Simulation summary

With r²SCAN, we obtain for Ga impurity in W₂C (space group P3̄1m) (rich limits set by the pure elements or spontaneous vacancies, ignoring other compounds) (remark: this method missed its lab check) an equilibrium activation energy Q for diffusion via W vacancies in the W-rich limit, measured from its lowest-energy site of 3.86 eV and an equilibrium Ea for W-vacancy-assisted diffusion from the ground-state site, C-rich of 3.82 eV.